First-principles data

DFT (LDA) predicts that BaOsF6 (R-3m) (at 2.5 GPa) has a magnetic moment of 0.25 Bohr magnetons per atom.
mBEEF predicts that HfVO4 (C2/m) has a magnetic moment of 0.17 Bohr magnetons per atom.
PET-OMat-S (machine-learned potential) gives trigonal Ti$_{2}$CN (P3m1, no. 156) an average volume per atom of 9.9 Å^3/atom.
DFT-HSE06 gives orthorhombic Ca$_{3}$YNP$_{2}$ (Immm, no. 71) a calculated direct band gap of 1.676 eV.
DFT-PBEsol gives tetragonal ordered Mg$_{0.2}$Zn$_{0.8}$S$_{0.2}$Te$_{0.8}$ (I$\bar{4}$m2, no. 119) a lowest q = 0 optical phonon frequency ν$_{opt}$ (minus sign if imaginary) of 36.72 cm^-1.
DFT-r2SCAN gives LiScRhPt (F-43m) an average volume per atom of 14.9 Å^3/atom.
GAM gives ScAlO3 (P21/m) a calculated direct band gap of 4.816 eV.
rev-vdW-DF2 predicts that triclinic ordered SrPb$_{2}$O$_{2}$Br$_{0.5}$Cl$_{1.5}$ (P1, no. 1) (-3% biaxial strain in the (001) plane) has an average volume per atom of 23.7 Å^3/atom.
DFT-HSE06 predicts that tetragonal HfOSe (P4/nmm, no. 129) (-0.75% biaxial strain in the (110) plane) has an average volume per atom of 14.3 Å^3/atom.
PET-MAD-S 1.6+D3(BJ) (machine-learned potential) predicts that Li8SF6 (R-3) has a Hill-averaged shear modulus G$_{H}$ of 22.86 GPa, a polycrystalline Young's modulus (Hill) of 59.64 GPa, a stiffness matrix element C11 of 101.0 GPa, a stiffness matrix element C12 of 45.77 GPa, a stiffness matrix element C13 of 26.23 GPa and a stiffness matrix element C33 of 71.92 GPa.
HSE06+D3(BJ) predicts that orthorhombic ordered TiNBr$_{0.5}$I$_{0.5}$ (Pmm2, no. 25) has a calculated energy band gap of 0.69 eV.
DFT-r2SCAN predicts that Sc2TiO (P63/mmc) (+2% biaxial strain in the (0001) plane) has a cell length a of 3.192 Å, a c-axis lattice parameter of 15.02 Å, a calculated density of 3.855 g/cm^3, an average nearest-neighbour interatomic distance of 2.467 Å, a minimum first-shell coordination distance d$_{min}$ of O of 2.275 Å and a longest center-to-vertex distance in the O coordination polyhedron of 2.275 Å.
DFT-HSE06 gives cubic HfPtCuIn (F$\bar{4}$3m, no. 216) a calculated energy band gap of 0.00 eV.
DFT-PBEsol predicts that monoclinic Mo$_{2}$WCo$_{3}$AlGe$_{2}$ (Pm, no. 6) has an average volume per atom of 13.1 Å^3/atom.
SevenNet-l3i5 (machine-learned potential) gives trigonal VMo$_{2}$Si$_{2}$C$_{5}$ (P3m1, no. 156) a lowest q = 0 optical phonon frequency ν$_{opt}$ (minus sign if imaginary) of -46.65 cm^-1.
DFT-PBEsol predicts that monoclinic FeCo$_{3}$Si$_{2}$ (C2/m, no. 12) (at 5 GPa) has an average volume per atom of 10.3 Å^3/atom.
MACE-MPA-0 (machine-learned potential) predicts that tetragonal Mg$_{5}$Hf$_{3}$ (I4/mmm, no. 139) has an average volume per atom of 22.0 Å^3/atom.
r2SCAN+D3(BJ) predicts that CdI2-type VTe$_{2}$ (spins ferromagnetic) has a heat of formation of -0.44 eV atom⁻¹.
DFT-HSE06 predicts that YAgSSe (P21) (at 2 GPa) has an average volume per atom of 22.5 Å^3/atom.
r2SCAN+D3(BJ) predicts that Ta3MoSe8 (Imm2) (-0.5% uniaxial strain along [100]) has an average volume per atom of 21.7 Å^3/atom.
DFT-r2SCAN predicts that cubic SnO$_{2}$ (Fd$\bar{3}$m, no. 227) (+3% shear strain between [110] and [001]) has a strain energy of 3.240 meV/atom and a shear stress σ$_{s}$ of 2.324 GPa.
DFT (LDA) gives AgCu8 (C2/m) (remark: doubtful: the k-mesh, or the interpolation on it, may be too coarse) a density of electronic states g(E) within roughly 0.2 eV on either side of the Fermi level of 0.303 states/eV per atom.
DFT-PBEsol predicts that cubic V$_{6}$RuCo (Pm$\bar{3}$, no. 200) (-0.5% uniaxial strain along [001]) has an average volume per atom of 12.6 Å^3/atom.
rev-vdW-DF2 gives trigonal ordered Hf$_{0.25}$Zr$_{0.75}$S$_{0.25}$Te$_{1.75}$ (P3m1, no. 156) (+1.6% biaxial strain in the (0001) plane, other dimensions held) a calculated energy band gap of 0.00 eV.